AlO2Rb (I-42d, tetragonal) was studied in PBEsol, where its incompressibility equals 73 GPa.
CoFeGaRh (F-43m, cubic) was studied in SevenNet-0 (machine-learned potential), where its incompressibility equals 201 GPa.
Within SevenNet-0 (machine-learned potential), Al3BiO6 (C2, monoclinic) is found to have an incompressibility of 69 GPa.
Within SevenNet-0 (machine-learned potential), AgS2Y (P-421m, tetragonal) is found to have an incompressibility of 61 GPa.
Within PBEsol, Al4Cu7Ga (P-1, triclinic) is found to have an incompressibility of 136 GPa.
Within HSE06, Ti6TaIn5 (Cmmm) is found to have an incompressibility of 113 GPa.
Au2Nb3V (Amm2, orthorhombic) was studied in r2SCAN, where its incompressibility equals 184 GPa.
Within PET-OMat-S (machine-learned potential), IrSb2Zr6 (P-62m, hexagonal) is found to have an incompressibility of 111 GPa.